First-principles data

Crystal  System  Method  Remark  Electron affinity (EA) [eV]
Sb8Se6Te5S  two-dimensional crystal, both in-plane lattice constants changed by +1%  HSE06@PBE  doubtful  3.86
SnSSe  two-dimensional crystal, +2.4% uniaxial strain along the shortest lattice vector, other dimensions fixed  PBEsol  doubtful  5.56
ordered W0.5Mo0.5S2  two-dimensional crystal, uniaxially strained in-plane by -2%, normal to a shortest lattice vector  r2SCAN  -  4.11
ZnGa2O4  sheet  HSE06  -  4.38
HfSnMoS6  sheet  PBEsol  -  5.52
BiSbS3  two-dimensional crystal, both in-plane lattice constants changed by +3%  PBEsol+D3(BJ)  doubtful  5.58
WMo2S4TeSe  sheet, +1.5% biaxial strain in its plane  PBE  doubtful  3.71
NaSbSeTe  sheet  PBEsol  -  4.29
ordered GaSe0.5S0.5  two-dimensional crystal, both in-plane lattice constants changed by -1%  PBE+D3(BJ)  doubtful  3.75
TiSn2S4Se2  two-dimensional crystal  PW91  doubtful  5.86
AgCrP2Se6  two-dimensional crystal  LDA  -  4.60
Sb2S3  two-dimensional crystal  PBE  -  5.19
manganese nickel chloride (MnNiCl4)  two-dimensional crystal, at the lattice parameters of CdNiCl4  r²SCAN+rVV10  -  5.15
Hf2ZrS2Se4  two-dimensional crystal, both in-plane lattice constants changed by -2%  PBEsol  -  5.27
ordered In0.5Ga0.5Te  two-dimensional crystal  LDA  doubtful  4.12
Mn2AsPS6  sheet  SCAN  doubtful  5.49
MgZnBr4  sheet  PBE  -  3.27
GeSb2S2Te2  two-dimensional crystal, both in-plane lattice constants changed by +1.6%  HSE06@PBE  doubtful  5.40
CdSe  sheet  LDA  -  4.92
ordered WSe1.5Te0.5  two-dimensional crystal  RPBE  doubtful  3.20
zirconium sulfide (ZrS3)  two-dimensional crystal  HSEsol  -  4.65
ordered GeS0.5Se0.5  two-dimensional crystal, both in-plane lattice constants changed by +4%  LDA  -  3.84
CdS  sheet  WC  -  4.47
HfTe2I2  sheet  PBEsol  -  4.22